Computed values

When intermetallic LaCu₄ (I4̄m2, #119) is calculated with r2SCAN, the spin polarisation of the current, negative for the minority spin is 0.00 %, the lowest plasma frequency of any direction is 1.82 eV, the highest plasma frequency of any direction is 1.88 eV, the resistivity times mean free path is 35.7 10⁻¹⁶ Ω m², the resistivity times mean free path, along the best axis is 32.9 10⁻¹⁶ Ω m² and the resistivity times mean free path, along the worst axis is 37.3 10⁻¹⁶ Ω m².

When YCuAl (P-62m) is calculated with r2SCAN, the spin polarisation of the current, negative for the minority spin is 0.00 %, the lowest plasma frequency of any direction is 3.51 eV, the highest plasma frequency of any direction is 4.39 eV, the resistivity times mean free path is 14.9 10⁻¹⁶ Ω m², the resistivity times mean free path, along the best axis is 11.7 10⁻¹⁶ Ω m² and the resistivity times mean free path, along the worst axis is 17.3 10⁻¹⁶ Ω m².

We ran r2SCAN on SmCoGe (samarium cobalt germanide) (Pnma, #62) and found that its spin polarisation of the current, negative for the minority spin is 0.00 %, its lowest plasma frequency of any direction is 1.34 eV, its highest plasma frequency of any direction is 1.82 eV, its resistivity times mean free path is 36.3 10⁻¹⁶ Ω m², its resistivity times mean free path, along the best axis is 28.8 10⁻¹⁶ Ω m² and its resistivity times mean free path, along the worst axis is 47.7 10⁻¹⁶ Ω m².